Computed values

We ran r²SCAN+rVV10 on Cs3Sr2Ta3O10 (I4/m) and found that its volumetric mass density is 4.91 g/cc, its signed distance to the hull of all other phases (positive above) is 1 meV atom⁻¹, its cohesive energy per atom is 6.24 eV/atom and its DOS at EF is 0.15 per eV per atom. We ran r²SCAN+rVV10 on GeSiAs (C2/m, no. 12) and found that its volumetric mass density is 4.10 g/cc, its signed distance to the hull of all other phases (positive above) is 61 meV atom⁻¹ and its cohesive energy per atom is 3.99 eV/atom. When Mn₅Bi (P4/nmm, no. 129) is calculated with r²SCAN, the volumetric mass density is 6.79 g/cc, the signed distance to the hull of all other phases (positive above) is 91 meV atom⁻¹, the cohesive energy per atom is 3.00 eV/atom and the DOS at EF is 0.60 per eV per atom. When U₄Hf₅P₁₀ (C2/m, no. 12) is calculated with r²SCAN, the volumetric mass density is 9.09 g/cc, the signed distance to the hull of all other phases (positive above) is 34 meV atom⁻¹, the cohesive energy per atom is 5.94 eV/atom and the DOS at EF is 0.41 per eV per atom. When Co₁₆Al₁₅B (Fm-3m, no. 225) is calculated with r²SCAN, the volumetric mass density is 6.33 g/cc, the signed distance to the hull of all other phases (positive above) is 53 meV atom⁻¹, the cohesive energy per atom is 4.71 eV/atom and the DOS at EF is 0.16 per eV per atom. We ran r²SCAN on calcium chromate(V) (Ca₃Cr₂O₈) (R-3c, no. 167) and found that its volumetric mass density is 3.42 g/cc, its signed distance to the hull of all other phases (positive above) is 38 meV atom⁻¹ and its cohesive energy per atom is 5.43 eV/atom. When AgInSnSe₂S₂ (Imma, no. 74) is calculated with r²SCAN, the volumetric mass density is 5.51 g/cc, the signed distance to the hull of all other phases (positive above) is 1 meV atom⁻¹ and the cohesive energy per atom is 3.30 eV/atom. When Cs₄InGa₃Se₈ (Cc, no. 9) is calculated with r²SCAN, the volumetric mass density is 4.64 g/cc, the signed distance to the hull of all other phases (positive above) is 3 meV atom⁻¹ and the cohesive energy per atom is 3.29 eV/atom.